Crystal; Symmetry; System; Theory; Remark; Result
the gas-phase reaction Hf(NH2)3(NMe2) → Hf(NH2)3 + NMe2; -; -; PBE0-D3(BJ); a structure keeps a stray imaginary mode; "Hf-L bond length in the reactant (L = leaving ligand, bound through N) 2.018 Å; total WMBO to the leaving ligand 1.00; relaxed bond force constant k_relaxed for the bond that dissociates 316 N/m; net Bader charge on the leaving group in the reactant -0.59 e; vertical electronic dissociation energy (unrelaxed fragments) 408 kJ mol⁻¹"
AlIr; Pm-3m, no. 221; self-supporting film (orientation (111), thickness 0.78 nm), 9-layer slab, Al-terminated on both sides; RPBE on rescaled r2SCAN geometries; not checked against measurements; "energy per atom relative to the bulk crystal at 0 K (excess atoms referenced to Al metal) 0.278 eV/atom; nominal-area surface energy γ (0 K, excess atoms at the chemical potential of bulk Al metal) 1.26 J/m2"
a-InGaZnO4 (cooling rate 270 K/ps); -; "O atom (bonded to 2 In and 1 Ga; 3.18 Å from the defect) at an O vacancy holding two H (charge 0; as two H on metals; the missing O was bonded to 3 Zn; nearest metals Zn at 1.6 Å, Zn at 2.1 Å, Zn at 2.3 Å, Zn at 3.1 Å and In at 3.7 Å)"; DFT (r2SCAN); "not checked against measurements; a learned potential made the glass; with the core hole its sign may differ"; "initial-state ΔBE(O 1s) vs. the O mean in the defect-free film -0.12 eV; initial-state O 1s core-level shift (CLS) from the same atom's binding energy in the pristine structure 0.01 eV"
methylated amorphous SiO2 as a model for SiOCH, with 2.8 Si–CH3 nm⁻² and 1.4 OH nm⁻²; -; "reaction O-H* + Ta(NMe2)5 → O-Ta(NMe2)4* + HNMe2 (Ta(NMe2)5 = pentakis(dimethylamido)tantalum) at a full inhibitor layer of bis(dimethylamino)dimethylsilane (bound by SiMe2(NMe2)2 + H* → SiC4H12N* + C2H7N; 0.7 per nm²), 1.45 nm² slab cell, gas phase at 10 Pa"; transition-state theory on ωB97M-V//r2SCAN+rVV10; "not checked against measurements; from a constrained structure, not a true saddle; one patch of a glass that a learned potential made; the slab may have a lower form; with estimated vibrations"; "log10(r_net / s⁻¹) per site at 150 °C, competing reactions neglected -5.0; log10(r_net / s⁻¹) per site at 250 °C, competing reactions neglected -4.4; log10(r_net / s⁻¹) per site at 350 °C, competing reactions neglected -4.0"
reaction RhCp(CO)2* → RhCp(CO)* + CO* on Rh(111) precovered with 1.3 (Cp) per nm²; -; surface cell area 1.57 nm²; harmonic transition-state theory on RPBE//rev-vdW-DF2; "it may split as it lands; may be too fast, as any rise to the separated fragments isn't counted"; "log10 of the rate constant of the forward reaction in s⁻¹ at 200 °C 12.0; log10 of the rate constant of the forward reaction in s⁻¹ at 300 °C 12.2; log10 of the rate constant of the forward reaction in s⁻¹ at 400 °C 12.3"
gas-phase reaction SiH3(tBu) → SiH4 + Me2C=CH2; -; -; transition-state theory on ωB97M(2)//PBE0-D3(BJ); not checked against measurements; "common logarithm of the unimolecular rate coefficient in the high-pressure limit (s⁻¹), 200 °C -27.4; common logarithm of the unimolecular rate coefficient in the high-pressure limit (s⁻¹), 300 °C -20.3; common logarithm of the unimolecular rate coefficient in the high-pressure limit (s⁻¹), 400 °C -15.3"
reaction Mo((CH3)3CN)(NH2)* → Mo((CH3)3CN)* + NH2* on Mo/N-terminated β-Mo2N(001); -; -; harmonic transition-state theory on r2SCAN+rVV10//rev-vdW-DF2; "the same calculation in rev-vdW-DF2 missed its lab check on barriers; the program warned about an electronic state"; "log10 of the rate constant of the forward reaction in s⁻¹ at 200 °C -2.1; log10 of the rate constant of the forward reaction in s⁻¹ at 300 °C 0.6; log10 of the rate constant of the forward reaction in s⁻¹ at 400 °C 2.5; lg(k_rev/s⁻¹) at 300 °C, site-normalised, unit coverages 11.4"
amorphous Si2N2O; -; reaction Si-O + H2O → Si-OH + H-O of one molecule with one Si-O bond, at one 1.61 Å bond picked as typical, with the attacked Si bonded to 3 O and 1 N, and the leaving O to 2 Si at an angle of 122° to the bond; PBE0-D3(BJ) on r2SCAN+rVV10 geometries; "the same calculation in r2SCAN+rVV10 missed its lab check on reaction energies; a learned potential made the glass; other bonds change too; the attacked bond doesn't fully break"; E(product) − E(empty glass) − E(free molecule) 1.48 eV
gaseous CH2Cl2; -; name: dichloromethane; binary-encounter-Bethe (BEB) theory on Hartree-Fock orbitals with an ωB97M-V threshold; not checked against measurements; "total ionization cross section at an incident electron energy of 12 eV 0.142 Å²; total ionization cross section at an incident electron energy of 15 eV 1.17 Å²; total ionization cross section at an incident electron energy of 20 eV 3.17 Å²; total ionization cross section at an incident electron energy of 30 eV 6.06 Å²; total ionization cross section at an incident electron energy of 50 eV 8.44 Å²; total ionization cross section at an incident electron energy of 70 eV 8.90 Å²"
amorphous ternary oxide containing gallium and zinc in a mole ratio of 5 to 1; -; "Ga atom (neighbours O at 1.85, 1.86, 1.91 and 1.92 Å; nearest metal Ga at 3.18 Å; 2.85 Å from the defect) at an O vacancy (charge +2; the missing O was bonded to 2 Ga and 1 Zn; nearest metals Ga at 2.0 Å, Zn at 2.4 Å, Ga at 2.9 Å, Ga at 3.0 Å and Ga at 3.1 Å)"; DFT (r2SCAN); "not checked against measurements; a learned potential made the glass; includes a lasting rearrangement of the glass; without the cell's charged background, about 0.2 eV higher per unit of positive charge; with the core hole its sign may differ"; "initial-state ΔBE(Ga 1s) vs. the Ga mean in the defect-free film 0.82 eV; initial-state Ga 1s core-level shift (CLS) from the same atom's binding energy in the pristine structure 0.53 eV"
the aqueous equilibrium [Ru(C2H5O7P2)(H2O)4] ⇌ [Ru(C2H5O7P2)(OH)(H2O)3]⁻ + H⁺; -; ligand, in any protonation state: 1-hydroxyethane-1,1-diphosphonate; LC-ωPBE-D3(BJ)/SMD//B3LYP-D4 with no outer waters and a literature proton hydration energy; "the same calculation in ωB97M-V/SMD missed its lab check; the method's mean absolute error on like measurements is 4.1 log units"; pK_a at 25 °C 4.4
copper; Fm-3m, no. 225; cleavage fracture on a (111) plane decorated with Pt_Cu substitutional defects, Pt coverage 4.52 atoms nm⁻² or 1 per 4 primitive 1×1 cells, no net cell charge, cleavage through a 2.06 Å interlayer gap; DFT (r2SCAN); not checked against measurements; "change in rigid work of separation per Pt atom relative to the pure crystal -0.11 eV; maximum traction under rigid separation 22.3 GPa; relative change in peak traction with respect to the pure crystal 0.4 %"
clean TiN(100); -; "reaction [C5H7O2]* + Ru(C6H6)(chd) → [C5H7O2]Ru(C6H6)* + chd (Ru(C6H6)(chd) = (benzene)(1,3-cyclohexadiene)ruthenium) at a full inhibitor layer of acetylacetone (enol) (bound by Hacac → C5H7O2* + ½ H2; 3.4 per nm²), less one molecule per cell,, 1.78 nm² slab cell, gas phase at 10 Pa"; transition-state theory on r2SCAN+rVV10; "not checked against measurements; a higher saddle may lie on the way; a spectator ligand has slipped on or left its metal; from a constrained structure, not a true saddle; its electronic state is in doubt; the separated products may be too high; with estimated vibrations"; "log10(r_net / s⁻¹) per site at 150 °C, competing reactions neglected -31.3; log10(r_net / s⁻¹) per site at 250 °C, competing reactions neglected -25.5; log10(r_net / s⁻¹) per site at 350 °C, competing reactions neglected -21.6"
bare, distorted (100) surface of cubic TaN; -; C atom (bonded to 2 H, O and C) of intact adsorbed EtOH, at a coverage of 0.65/nm²; RPBE ΔSCF on r2SCAN+rVV10 geometries; "its lab check passed, but had no case like this; the thin slab distorts; the surface is metastable, as it has a lower form; the slab is probably too thin, so it may be 0.4 eV off; the hole is probably overscreened in this small cell"; C 1s core-level binding energy relative to E_F (calibrated against one experimental peak) 287.75 eV
titanium monosilicide; Pnma, no. 62; 0.2 at.% Ti-rich; PBEsol + transition-state theory with r2SCAN vibrations; "the same calculation in r2SCAN missed its lab check on diffusion in compounds; leaves out a mechanism that could be faster; a lower path may exist"; "Arrhenius activation energy of the b-axis net-transport diffusion coefficient (not the tracer one) of Si at 300 °C 1.42 eV; log₁₀ of the b-axis Si diffusivity for net mass transport (not the tracer diffusivity) in cm²/s at 100 °C -22.6; log₁₀ of the b-axis Si diffusivity for net mass transport (not the tracer diffusivity) in cm²/s at 300 °C -15.9; log₁₀ of the b-axis Si diffusivity for net mass transport (not the tracer diffusivity) in cm²/s at 400 °C -14.0"
2×1-reconstructed Si(001), otherwise H-terminated; -; reaction GeH4(g) → GeH3* + H* (dissociative adsorption) at the two atoms of one dimer (bare Si and bare Si), 2.36 nm² surface cell; RPBE//r2SCAN+rVV10; r2SCAN+rVV10 missed its lab check on barriers; "surface reaction barrier from the adsorbed reactant, E_act 0.35 eV; E_TS relative to separated reactants 0.38 eV; reverse activation barrier E_a(rev) 2.30 eV; overall activation energy, largest rise from any state to a later one 0.38 eV"
the gas-phase dissociative electron attachment e⁻ + Ru(allyl)I(CO) → Ru(allyl)(CO)⁻ + I; -; -; ωB97M-V//ωB97X-D3(BJ); "not checked against measurements; a ground state's spin is unsure"; thermodynamic threshold energy at 0 K 1.87 eV
bare Mo(110) vs. amorphous Si3N4, NH2 and NH densities 4.3 and 4.3 nm⁻²; -; "initial uptake of bis(tert-butylimido)bis(dimethylamido)molybdenum after the inhibitor aniline (100 Pa; a full layer wherever it stays), 10 Pa precursor partial pressure"; transition-state theory on rev-vdW-DF2//r2SCAN+rVV10 (no better than guessing on published processes); "this method missed its lab check on sticking probabilities; first steps on ideal surfaces, not a film's selectivity; one patch of a glass that a learned potential made; the slab has a lower form; this approach missed its lab check on selectivity; uptake on Mo(110) is rough"; "log10 of the ratio of the uptake rate on Mo(110) to that on Si3N4 at 150 °C -13.7; log10 of the ratio of the uptake rate on Mo(110) to that on Si3N4 at 250 °C -11.3; log10 of the ratio of the uptake rate on Mo(110) to that on Si3N4 at 350 °C -9.7"
gas-phase reaction CF3I → CF2I + F; -; -; a collision-limit estimate on ωB97M-V//PBE0-D3(BJ); not checked against measurements; "log10 of an upper bound on the high-pressure rate constant in s⁻¹ at 200 °C -37.2; log10 of an upper bound on the high-pressure rate constant in s⁻¹ at 300 °C -27.5; log10 of an upper bound on the high-pressure rate constant in s⁻¹ at 400 °C -20.7"
chlorinated monoclinic HfO2(-111), with 9.2 Cl per nm²; -; reaction Hf* + 4 Cl* + Htfac(g) → Hf vacancy + HfCl3(tfac)(g) + HCl(g) (tfac = trifluoroacetylacetonate) at a top Hf atom (originally bonded to 4 O and 3 Cl), 1.31 nm² cell; HSE06-D3(BJ)//r2SCAN+rVV10; "r2SCAN+rVV10 missed its lab check on which materials etch; includes the strain of a crowded layer; may include a rearrangement of the surface"; overall ΔE per removed atom 1.63 eV
Si–N scission reaction between F⁻ and a water-solvated silicon nitride cluster (Si(NH2)F2-NHSiH3); -; plus 3 explicit H2O, etchant conc. 1 M, proceeding associatively on a path other than the lowest found; DLPNO-CCSD(T)/CBS//B3LYP-D4 plus ωB97M-V/SMD solvation; "this method missed its lab check; ωB97M-V's Si-N barriers are far below those from measured etch rates"; Gibbs energy of activation at 25 °C taken as the largest increase from the reactants or any preceding minimum 64.9 kJ mol⁻¹
gaseous TeH(SMe); -; name: hydrido(methanethiolato)tellurium; ωB97X-D3(BJ); -; "ZPE 1.259 eV; ω_min (harmonic) 163 cm^-1; highest harmonic frequency 3178 cm^-1"
an O vacancy near the interface of Al2O3 on GaN(0001); -; 3.2 Å into the amorphous Al2O3 from interface 2, the N face, (000-1), of GaN against Al2O3, at a site bonded to 3 Al; hybrid DFT (HSE06); "one site in one model; the glass itself may hold the carrier; includes a wider rearrangement of the stack; not converged with the cell's size; a lower structure may be missing; this method missed its lab check"; "E(+2/+1) − E_V, with E_V of GaN 2.79 eV; energy from the +2/+1 defect transition level up to the GaN CBM 0.42 eV; ε(+2/+1) − E_VBM, a-Al2O3 3.90 eV; E_C − E_t (+2/+1, a-Al2O3) 1.54 eV"
electron-impact ion-pair formation from gas-phase PtOCl giving PtO⁺ and Cl⁻; -; -; B2GP-PLYP-D3(BJ)//ωB97X-D3(BJ); "not checked against measurements; a ground state's spin is unsure"; thermodynamic threshold energy at 0 K 9.66 eV
Al-terminated θ-CuAl2(110) with 4.3 O atoms per nm², deposited at random and annealed; -; mean of 2 samples, cut with its top layer 1.35 Å above the next (Al) layer, termination variant 1, 163 Å² surface cell; PBEsol + Boltzmann transport; the same calculation in r2SCAN missed its lab check on pure metals; "surface diffuseness 1 − p (0 = fully specular) 0.854; thickness-normalized surface resistivity contribution, Δρ·t per surface, thick film, current-direction average 10.67 μΩ cm nm; thickness-normalised excess resistivity Δρ·d for one surface of a thick film, current in the [001] direction 9.85 μΩ cm nm; thickness-normalised excess resistivity Δρ·d for one surface of a thick film, current in the [1-10] direction 11.48 μΩ cm nm"
amorphous In-Ga-Zn-O (In:Ga:Zn = 2:1:2); -; "In atom (bonded to 6 O; 3.40 Å from the defect) at interstitial H (charge +1; as a hydroxyl; nearest metals Zn at 2.5 Å, Zn at 2.6 Å, In at 2.8 Å, Zn at 2.9 Å and Zn at 3.0 Å)"; DFT (r2SCAN); "not checked against measurements; a learned potential made the glass; without the cell's charged background, about 0.2 eV higher per unit of positive charge; with the core hole its sign may differ"; "initial-state ΔBE(In 1s) vs. the In mean in the defect-free film -0.03 eV; initial-state In 1s core-level shift (CLS) from the same atom's binding energy in the pristine structure 0.05 eV"
Ru(EtCp)(dmpd) adsorbed on Ru(0001) precovered with 7.5 NH per nm²; -; 1.59 nm² cell, dmpd: 2,4-dimethylpentadienyl; rev-vdW-DF2; -; "longest ruthenium-carbon bond length in the adsorbate 2.26 Å; maximum C-C bond length within the adsorbate 1.53 Å"
gaseous osmium tetroxide (OsO4); -; "O atom (bonded to Os; one of 4 alike), gas phase, single molecule"; RPBE ΔSCF on r2SCAN+rVV10 geometries; its lab check passed, but lacked some of these elements; "O 1s BE (vs. E_vac, one-point calibration to experiment) 539.21 eV; XPS chemical shift of O 1s vs. O bonded to 2 H in H2O(g) -0.69 eV"
bare Mo(110) surface; -; "bis(tert-butylimido)bis(dimethylamido)molybdenum adsorbed on a full inhibitor layer of trimethoxy(propyl)silane (bound by Si(nPr)(OMe)3 → SiC5H13O2* + CH2O* + ½ H2; 2.0 per nm²), less one molecule per cell,, 1.54 nm² supercell"; rev-vdW-DF2//r2SCAN+rVV10; "not checked against measurements; it binds more strongly between the inhibitors"; molecular E_ads, negative for exothermic adsorption -1.05 eV
diamond-cubic Ge; Fd-3m; H migration by the interstitial mechanism, path: the lowest for long-range travel, charge +1; DFT (r2SCAN); this method missed its lab check; "migration barrier at a hydrostatic volumetric strain of -1.5% 0.559 eV; migration barrier at a hydrostatic volumetric strain of +1.5% 0.628 eV; lowest migration barrier over all orientations under -2% biaxial strain in the (001) plane 0.518 eV; lowest migration barrier over all orientations under +2% biaxial strain in the (001) plane 0.625 eV; E_m under [110] uniaxial stress at -1% strain (most favourable orientation) 0.590 eV; E_m under [110] uniaxial stress at +1% strain (most favourable orientation) 0.612 eV"
α-In2Se3-structured In2S3 single layer; -; biaxial strain of -4%, optimized from a polar starting geometry, lower metal four-coordinate and upper metal six-coordinate; HSE06 on r2SCAN+rVV10 geometries; "not checked against measurements; another form is lower than the polar one"; "Γ-point valence band edge referenced to the upper vacuum level -7.464 eV; CBM energy at the Γ point referenced to the top-surface vacuum level -5.387 eV"
hydroxylated h-La2O3(0001) with 10.0 OH nm⁻²; -; "N atom (in C4H12HfN2; bonded to 2 C and Hf; one of 2 alike) of the adsorbed product of the step O-H* + O-Hf(NMe2)3* → (O)2Hf(NMe2)2* + HNMe2 (earlier: Hf(NMe2)4 binds at O-H and loses NMe2 as HNMe2), at a coverage of 0.83/nm²"; HSE06 ΔSCF on r2SCAN+rVV10 geometries; "its lab check passed, but had no case like this; one of several forms of this termination; the surface is metastable, as it has a lower form; the product may have lower forms; a little less sure, as it converged slowly"; N 1s XPS peak position on a binding-energy scale zeroed at the adsorbate-free surface's vacuum level and calibrated with one measured line 401.01 eV